Computed values

ZnCaAsCl, 2D slab; HSEsol; VBM depth below vacuum: 5.30 eV
SnSSe (P63mc), Cl_Se, Cl doping level: 25%; r²SCAN+D3(BJ) (remark: doubtful); total spin moment per cell: 0.343 Bohr magnetons; highest spin magnetic moment among all atomic sites: 0.104 Bohr magnetons
Pd5Y2Si2 (P4/mmm), V_Si (q = 0), relative to the pure elements, supercell of 36 atoms; OFR2 (remark: doubtful: it includes the strain energy of another functional's geometry); formation enthalpy: 2.42 eV
Pd6ZrLa (P4/mmm), V_Zr (q = 0), relative to the pure elements, supercell of 32 atoms; HSE (remark: doubtful: it includes the strain energy of another functional's geometry); formation enthalpy: 4.73 eV